Crystal; Space group; Functional; (ρλ)_ab [10⁻¹⁶ Ω m²]; ρλ along the c-axis [10⁻¹⁶ Ω m²]
HfPtPd2; I4/mmm, no. 139; DFT (r2SCAN); 19.09; 12.56
CaRhN; P4/mmm, no. 123; DFT (r2SCAN); 50.21; 4.263